Computed values

r²SCAN on r²SCAN+rVV10 geometries run on pristine (10-10) facet of β-phase Si3N4, intact adsorbed SiMe3(NMe2), adsorbate coverage of 0.76 per nm² (remark: a bond of the surface opens) finished: shift of the vacuum level by the adsorbate (relative to the adsorbate-free surface) = -1.53 eV
r²SCAN on r²SCAN+rVV10 geometries run on pristine AlN(10-10), reacted SiMe3(NHSiMe3) (split into C5H16NSi2 (on Al and N) and CH3 (on Al)), adsorbate coverage of 0.59 per nm² (remark: other products may be lower) finished: shift of the vacuum level by the adsorbate (relative to the adsorbate-free surface) = -0.49 eV
r²SCAN on r²SCAN+rVV10 geometries run on bare bixbyite In2O3(111), reacted H2S (split into SH (on In) and H (on O)), coverage 0.56 per nm² (remark: other products may be lower) finished: shift of the vacuum level by the adsorbate (relative to the adsorbate-free surface) = -0.18 eV
r²SCAN on r²SCAN+rVV10 geometries run on non-crystalline HfO2 carrying 6.7 fluorine atoms per nm² of surface, intact adsorbed N2O, adsorbate coverage of 0.84 per nm² (remark: one small patch, and a learned potential made the glass; the surface is metastable, as it has a lower form) finished: shift of the vacuum level by the adsorbate (relative to the adsorbate-free surface) = -0.37 eV